Simulation summary

| Formula | Symmetry | Case | experimental value | Method | Remark | Result |
|---|---|---|---|---|---|---|
| Y3Fe2CoNi6 | R-3m | - | - | DFT (r2SCAN) | - | density of states at the Fermi level 0.58 per eV per atom; band-structure Sommerfeld coefficient γ_band 16.3 mJ/(mol K²) |
| Rb3Tl2I5 | C2/m | native Rb interstitial, in the growth that favours it most | - | r2SCAN+rVV10 with HSE06 band edges | further charges may be stable | formation energy with the Fermi level at midgap 1.17 eV |
| orthoenstatite-type magnesium metagermanate | - | antisite Mg on the Ge sublattice, site 8c at 0.19 0.03 0.84, in the growth that favours it most | - | r2SCAN with HSE06 band edges | - | formation energy (charge +2, Fermi level at VBM) 3.26 eV; formation energy (charge +1, Fermi level at VBM) 3.81 eV; formation energy (charge -1, Fermi level at VBM) 5.94 eV; formation energy (charge -2, Fermi level at VBM) 8.75 eV |
| Ba2Si3O8 | P21 | interstitial H, in the growth that favours it most | - | r2SCAN with HSE06 band edges | - | formation energy with the Fermi level at midgap 0.85 eV |
| Cr2Pd9Ag | P4/mmm | - | - | r2SCAN + SOC | - | MAE density -0.49 MJ/m³; magnetic anisotropy energy (MAE) -0.27 meV per magnetic atom |
| Nd2O2(O2) | C2/m | holes | - | hybrid DFT (HSE06) | - | S at carrier concentration 1e+18 cm⁻³ and T = 600 K 757 μV K⁻¹; S at carrier concentration 1e+19 cm⁻³ and T = 600 K 559 μV K⁻¹; S at carrier concentration 1e+20 cm⁻³ and T = 600 K 363 μV K⁻¹; S at carrier concentration 1e+21 cm⁻³ and T = 600 K 187 μV K⁻¹ |
| Pb(001) on LiCl(001) (rock salt structure) | - | - | - | r2SCAN+rVV10 | - | interface spacing 3.57 Å |
| Sc3MnAl3Ge2 | P-62m | - | - | r2SCAN + SOC | - | m_orb(Mn) for M ∥ c 0.018 μ_B; orbital moment of Mn for a-axis magnetisation 0.017 μ_B |
| Ag2F3 | R-3c | - | - | DFT (r2SCAN) | - | spin wave stiffness D 680 meV Å²; micromagnetic exchange constant 3.6 pJ/m |
| ScHfZn2 | P4/mmm | - | - | DFT (r2SCAN) | - | volume per atom 18.0 Å3/atom |
| ScSiTe3 | P-31m | - | - | r2SCAN+rVV10 and r2SCAN | - | m_pol (holes) 0.47 m_e |
| LaCuOS (lanthanum copper oxysulfide) | P4/nmm | on the r2SCAN structure | band gap 3.1 eV (ZrCuSiAs type, direct) | G0W0 from r2SCAN | - | calculated minimum direct band gap 3.09 eV |
| VIr4Ga3 | I4/mmm | - | - | DFT (r2SCAN) | - | ⟨μ_spin(V)⟩ including induced moments 0.19 μ_B |
| Y2Co2Ag | Cmmm | - | - | DFT (r2SCAN) | - | slowest magnon speed 64 km s⁻¹ |
| C13H9NO4 | P-1 | - | - | r2SCAN+rVV10 shifted to the HSE06 gap | - | RI at 589 nm 1.63 |
| V2Co3Pt4 | C2/m | - | - | r2SCAN + SOC | - | V orbital moment for magnetization along [0.37 0 1] -0.012 μ_B |
| Ni7SnP2 | I4/mmm | - | - | DFT (r2SCAN) | - | shear modulus G 73.1 GPa; modulus of elasticity in tension 195 GPa; Poisson ratio (ν) 0.33; bulk modulus B 193 GPa; universal anisotropy 0.35 |
| TaVO5 | P2_1/c | antisite Ta on the vanadium sublattice, site 4e at 0.35 0.24 0.91, in the growth that favours it most | - | r2SCAN with HSE06 band edges | - | formation energy (charge 0, Fermi level at VBM) 0.69 eV |
| cubic Ra(100)/SiO2(100) (I-42d) stack | - | - | - | r2SCAN+rVV10 | this method failed a lab check: work of separation | interfacial work of separation 1.59 J/m2 |
| Ba7Ir(BO3)6 | R-3 | - | - | DFT (r2SCAN) | - | B NQCC (absolute value) 2.58 MHz; highest B NQR frequency 1.31 MHz |
| Cs2HgTiS4 | Fddd | - | - | r2SCAN+rVV10 | - | V_zz at the Hg nucleus -16.5 ×10²¹ V/m²; η of the EFG at Hg 0.04 |
| CsUS2 | R-3m | - | - | r2SCAN+rVV10 | - | volume per atom 29.9 Å3/atom |
| Zr4AuC2P | P-6m2 | - | - | DFT (r2SCAN) | - | V_zz at the Au nucleus -21.4 ×10²¹ V/m²; η of the EFG at Au 0.00; Au NQCC (absolute value) 283 MHz; highest Au NQR frequency 141 MHz; V_zz at the C nucleus 0.08 ×10²¹ V/m² |
| Ta4Ir2N | Fd-3m | 193Ir Mössbauer spectrum | - | DFT (r2SCAN) | - | ΔE_Q(Ir) 1.80 mm/s; V_zz at the Ir nucleus 11.7 ×10²¹ V/m²; η of the EFG at Ir 0.00 |